DFT results

Sc16In15SbS48 [P1, no. 1] by HSE06+D3 => calculated fundamental gap including spin–orbit effects 2.47 eV, density ρ 3.82 g/cm3, formation energy with respect to competing phases 58 meV atom⁻¹